DFT results

| compound | system | functional | remark | result |
|---|---|---|---|---|
| C2H4 on clean monoclinic HfO2(-111) | molecularly adsorbed at 0.76 per nm² | rev-vdW-DF2//r2SCAN+rVV10 | - | adsorption energy (negative if bound) -0.53 eV |
| tBuSH adsorbed on α-cristobalite SiO2(101) with 4.9 single silanols per nm² | molecularly adsorbed at 0.61 per nm² | ωB97M-V//r2SCAN+rVV10 | the same calculation in r2SCAN+rVV10 missed its lab check | adsorption energy (negative if bound) -0.60 eV |
| CH3I* on Al-terminated Al3Ta(110) | - | optB88-vdW//rev-vdW-DF2 | the same calculation in rev-vdW-DF2 missed its lab check | adsorption energy E_ads (negative = bound) -0.51 eV; formation energy E_f with respect to gaseous CH4, HI and H2 0.13 eV |
| benzene adsorbed on amorphous Si3N4 with 4.3 NH2 and 4.3 NH per nm² | coverage 0.86 per nm², intact | rev-vdW-DF2//r2SCAN+rVV10 | not checked against measurements; one small patch, and a learned potential made the glass; the surface is metastable, as it has a lower form | adsorption energy (negative if bound) -0.46 eV |